DFT results

The (110) facet of Al₄Co₅Cr (P4/mmm) (4.0 Å thick) was studied in PBEsol+DMFT, where its largest lasting moment of a d shell in the paramagnet equals 1.101 μB, its largest instantaneous moment of a d shell equals 2.351 μB and its mass enhancement of the quasiparticles equals 2.165.
Ni₄CuCo₃ (P2/m) was studied in PBEsol+DMFT, where its largest lasting moment of a d shell in the paramagnet equals 1.133 μB, its largest instantaneous moment of a d shell equals 1.696 μB and its mass enhancement of the quasiparticles equals 2.629.
Within PBEsol+DMFT, the (100) facet of VGeSb (P4/nmm) (7.2 Å thick) is found to have a largest lasting moment of a d shell in the paramagnet of 1.890 μB and a largest instantaneous moment of a d shell of 2.575 μB.
Within PBEsol+DMFT, Rb2MgMnF6 (P4/mmm) (remark: not the ground state) is found to have a largest lasting moment of a d shell in the paramagnet of 4.914 μB and a largest instantaneous moment of a d shell of 4.923 μB.
Ga substituting for Si (site 2 of 3) in YFe6Si6 (P6/mmm) (1 in 18) was studied in PBEsol+DMFT, where its largest lasting moment of a d shell in the paramagnet equals 1.009 μB and its largest instantaneous moment of a d shell equals 1.942 μB.
Within PBEsol+DMFT, AlNiCoTa (F4̄3m) is found to have a largest lasting moment of a d shell in the paramagnet of 0.360 μB and a largest instantaneous moment of a d shell of 1.438 μB.
A Hᵢ⁰ center in Co₄FeHf (F4̄3m) (periodic cell with 24 atoms) was studied in PBEsol+DMFT, where its largest lasting moment of a d shell in the paramagnet equals 2.588 μB and its largest instantaneous moment of a d shell equals 2.787 μB.
Within PBEsol+DMFT, Ni₁₀Fe₂AsP (I4/mmm) is found to have a largest lasting moment of a d shell in the paramagnet of 2.730 μB and a largest instantaneous moment of a d shell of 2.893 μB.
A P_{S} center (site 4 of 4) in CoZr₂S₄ (Cm) (5% P doping) was studied in PBEsol+DMFT, where its largest lasting moment of a d shell in the paramagnet equals 1.280 μB and its largest instantaneous moment of a d shell equals 1.724 μB.
A Sb_{Nb} center (next to 4 C and 2 N) in NbTi₃C₂N₂ (Pm) (sublattice concentration 1/4) was studied in PBEsol+DMFT, where its largest lasting moment of a d shell in the paramagnet equals 0.107 μB and its largest instantaneous moment of a d shell equals 1.645 μB.
The (001) surface of TiRuO4 (P21/c) (4.9 Å film) was studied in PBEsol+DMFT, where its largest lasting moment of a d shell in the paramagnet equals 0.890 μB, its largest instantaneous moment of a d shell equals 1.748 μB and its mass enhancement of the quasiparticles equals 1.853.
The (110) facet of Al₃Mn₄Ta (P4/mmm) (4.2 Å thick) was studied in PBEsol+DMFT, where its largest lasting moment of a d shell in the paramagnet equals 3.399 μB and its largest instantaneous moment of a d shell equals 3.571 μB.
Within PBEsol+DMFT, a Ga_{In} center in InCuCo (Cmcm) (sublattice concentration 1/8) is found to have a largest lasting moment of a d shell in the paramagnet of 0.783 μB and a largest instantaneous moment of a d shell of 1.565 μB.
Within PBEsol+DMFT, the (010) facet of Ga₃FeMg₂ (Cmcm) (8.5 Å thick) is found to have a largest lasting moment of a d shell in the paramagnet of 2.043 μB and a largest instantaneous moment of a d shell of 2.391 μB.
A Fe_{Ir} center in PdIrLa₂ (Fm3̄m) (sublattice concentration 1/8) was studied in PBEsol+DMFT, where its largest lasting moment of a d shell in the paramagnet equals 2.406 μB and its largest instantaneous moment of a d shell equals 2.656 μB.
Within PBEsol+DMFT, SnFe₈Ta₃ (R3m) is found to have a largest lasting moment of a d shell in the paramagnet of 0.872 μB, a largest instantaneous moment of a d shell of 1.958 μB and a mass enhancement of the quasiparticles of 2.053.
Within PBEsol+DMFT, the (100) facet of SnTiZr (I4/mmm) (7.9 Å thick) is found to have a largest lasting moment of a d shell in the paramagnet of 0.799 μB, a largest instantaneous moment of a d shell of 1.818 μB and a mass enhancement of the quasiparticles of 1.377.
A Hᵢ⁰ center in RhIrNb₂ (P4/mmm) (periodic cell with 32 atoms) was studied in PBEsol+DMFT, where its largest lasting moment of a d shell in the paramagnet equals 0.127 μB and its largest instantaneous moment of a d shell equals 1.722 μB.
Within PBEsol+DMFT, a V_{Ni}⁰ center (next to 4 Co, 4 Mn and 4 Ni) in Ni₃Co₃Mn₂ (P4mm) (periodic cell with 32 atoms) is found to have a largest lasting moment of a d shell in the paramagnet of 3.481 μB and a largest instantaneous moment of a d shell of 3.656 μB.
Within PBEsol+DMFT, the (110) facet of SnVS₄ (Imma) (9.8 Å thick) is found to have a largest lasting moment of a d shell in the paramagnet of 1.299 μB, a largest instantaneous moment of a d shell of 2.051 μB and a mass enhancement of the quasiparticles of 2.192.
Within PBEsol+DMFT, the (110) facet of InCoIrSc (F4̄3m) (6.7 Å thick) is found to have a largest lasting moment of a d shell in the paramagnet of 0.710 μB, a largest instantaneous moment of a d shell of 1.506 μB and a mass enhancement of the quasiparticles of 1.788.
Within PBEsol+DMFT, AlCr₈Zr₃ (P3m1) is found to have a largest lasting moment of a d shell in the paramagnet of 0.294 μB and a largest instantaneous moment of a d shell of 2.076 μB.
Within PBEsol+DMFT, a Fe_{Cr} center in InAu₆Cr (P4/mmm) (sublattice concentration 1/4) (remark: not the ground state) is found to have a largest lasting moment of a d shell in the paramagnet of 4.517 μB and a largest instantaneous moment of a d shell of 4.574 μB.
The (100) facet of RhIr₂Fe (I4/mmm) (5.7 Å thick) was studied in PBEsol+DMFT, where its largest lasting moment of a d shell in the paramagnet equals 2.595 μB and its largest instantaneous moment of a d shell equals 2.818 μB.